Simulation summary

HSE12s run on orthorhombic CdHgTe2(001) slab (space group Pnma), 18.0 Å thick finished: E_vac − E_VBM = 5.34 eV
PBEsol run on tetragonal CdHg2Te3(100) slab (space group I-4m2), 6.9 Å thick finished: E_vac − E_VBM = 4.99 eV
HSE06 run on TiSnS4 (space group P21/c), (001) surface, 9.1 Å film finished: E_vac − E_VBM = 5.80 eV
HISS run on rhombohedral Zr2VSe6 (space group R-3), 2D form, 2L finished: E_vac − E_VBM = 6.05 eV
HISS run on Tl2Pb2Se3 (space group C2/m), (110) surface, 4.1 Å film finished: E_vac − E_VBM = 5.19 eV
r2SCAN run on rock salt barium polonide(110) slab, 7.5 Å thick finished: E_vac − E_VBM = 3.64 eV
HSE06 run on rhombohedral calcium metagermanate(11-20) slab (space group R-3), 5.2 Å thick finished: E_vac − E_VBM = 7.11 eV
rVV10 run on PdSe6I2, As at the Se position (site 2 of 3) in a sheet, 1/24 substitution finished: E_vac − E_VBM = 5.62 eV
r2SCAN+rVV10 run on cotunnite-type manganese(II) fluoride(010) slab, 10.5 Å thick (remark: not the ground state) finished: E_vac − E_VBM = 5.81 eV
HSE06 run on rhombohedral YSiO(11-20) slab (space group R-3m), 7.5 Å thick finished: E_vac − E_VBM = 3.81 eV
rVV10 run on monoclinic CrTe2I (space group C2/m), 2D form, 2L finished: E_vac − E_VBM = 5.17 eV
HSE06+D3 run on rhombohedral MoSSe (space group R3m), 2D form, 1 ML (remark: doubtful) finished: E_vac − E_VBM = 6.42 eV